Simulation summary

- Si(001)-2x1 with a chemisorbed H layer, band of the bend of SiH bonded to two Si and Sn (the lower in wavenumber of 2 such; one mode per cell) at the reacting site before the step H* + H* → H2(g) (at neighbouring atoms of two dimers in one row (Si-H and Sn-H)), simulation cell of 2.4 nm²: rev-vdW-DF2 harmonic frequency ω 551 cm^-1
- F-terminated amorphous HfO2 (6.7 F nm⁻²), surface O atom (bonded to H and 3 Hf; 3.3 Å below the adsorbate-free surface's top heavy atom) beside reacted HCl (split into Cl (on Hf) and H (on O)), areal coverage of 0.84 per square nanometer: PBEsol ΔSCF on r²SCAN+rVV10 geometries (remark: its lab check passed, but had no case like this; one small patch, and a learned potential made the glass; the surface is metastable, as it has a lower form; other products may be lower) O 1s core-level binding energy (CLBE, from the surface's pre-adsorption vacuum level, aligned to one measured peak) 537.98 eV, O 1s relative binding energy (substrate line set to zero) 2.20 eV
- Si2N2O [Cmc2_1], (1 0 0) face, sinoite structure, axes c < b < a, 17.8 Å slab, a cut that shares one atomic plane's atoms between the two sides, with O outermost on both sides, reconstructed in a cell of 7.33 × 7.33 Å at 97°: DFT (r2SCAN) (remark: may depend on the slab's thickness; the clean faces are a reconstruction, which may need heat to form; the slab may have begun to change phase, so it may depend on the thickness; on a k-mesh that may miss the band edges) calculated band gap Eg of the slab (surface states included) 4.20 eV
- Nb adatom on Zr(0001): DFT-PBEsol shortest distance to an Zr atom at the transition state of the lowest-barrier hop 2.45 Å, vertical distance above the clean surface's outermost atom at the saddle of the minimum-barrier hop 1.78 Å, adatom local spin magnetic moment, magnitude, by Hirshfeld analysis at the saddle of the minimum-barrier hop 1.22 μ_B
- Al2Pt [Fm-3m], CaF2 prototype, tensile axis ∥ [221], all other σij = 0: DFT (r2SCAN) (remark: past the first instability in r2SCAN) minimum Pt–Al distance at maximum stress among atoms that are neighbors in the unstrained crystal 2.52 Å, maximum Pt–Al bond length at peak stress (bonds as defined in the unstrained crystal) 3.20 Å, minimum Al–Al distance at maximum stress among atoms that are neighbors in the unstrained crystal 2.82 Å, max. Al-Al interatomic distance at max. stress (zero-strain neighbor list) 3.49 Å
- ε-TaN(10-11), N termination, with O in a subsurface interstitial site, weakest-bound O at 9.5 atoms/nm² (8/cell), most stable subsurface site at depth ≤ 2.15 Å, others still adsorbed: rev-vdW-DF2 (remark: the layer reconstructs the surface, and other reconstructions may be lower; a whole plane shifted sideways, so it may depend on the slab's size) h_O above the clean-surface top atomic plane -1.71 Å, closest oxygen–tantalum contact distance 2.13 Å, closest oxygen–nitrogen contact distance 2.56 Å, minimum separation between this O and the remaining O adatoms 2.69 Å, Bader net atomic charge Q(O) -1.23 e
- WC [P-6m2], interstitial F diffusion, migration through the C site with F kicking out its occupant, at the energy maximum of the 3D diffusion pathway, F adjacent to 4 W and 3 C, off-lattice host C: DFT (r2SCAN) q_Bader(F) -0.77 e, Bader atomic volume of fluorine 6.9 Å³
- surface step SiH3N(CH3)2(ads) → N(CH3)2(ads) + SiH3(ads) on Co/Si-terminated CoSi(100) with a preadsorbed acac coverage of 2.6 nm⁻², 1.56 nm² cell, acac: acetylacetonate: rev-vdW-DF2 (remark: this method missed its lab check on clean surfaces' barriers; only an estimate, as no saddle converged; it binds differently on the clean surface; the clean surface's cell may differ in width) ΔETS relative to the clean surface (gas-phase reference for both) 2.13 eV
- 1L-SnSe2 on polar 1L-Al2Se3 (α-In2Se3 type), (1×1) on (1×1), polar sheet strained to be commensurate, its out-of-plane polarisation away from the SnSe2 stacked on its six-fold coordinated side: HSE06 on r²SCAN+rVV10 geometries (remark: not checked against measurements) calculated bandgap energy 1.48 eV
- amorphous Si3N4 with 4.3 NH2 and 4.3 NH per nm², band of the Si-N stretch of NH bonded to two Si (mixed with the Si-N stretch of NH2 bonded to Si; one mode per cell) at the reacting site before the step N-H* + Hf(NMe2)4 → N-Hf(NMe2)3* + HNMe2, 1.2 nm² cell: rev-vdW-DF2 (remark: one small patch, and a learned potential made the glass) mean length of the bonds involved in the stretch 1.720 Å
- hydroxylated monoclinic ZrO2(001) (7.5 bridging OH per nm²) with adsorbed O3, 0.93 intact molecules per nm²: r²SCAN+rVV10 shortest adsorbate–surface O–Zr distance 2.47 Å, shortest H···O hydrogen-bond distance (surface O-H donor) 2.15 Å, largest O-O bond length change, adsorbed minus free molecule 0.040 Å
- isolated Pd adatom on clean β-Mo2N(001): rev-vdW-DF2 nearest-neighbor Mo distance at the lowest-energy site 2.72 Å, height above the topmost atom of the clean surface at the most stable adsorption site 1.50 Å, net Bader charge at the lowest-energy adsorption site -0.51 e, Hirshfeld spin moment (absolute value) of the adsorbed atom at its global-minimum adsorption site 0.00 μ_B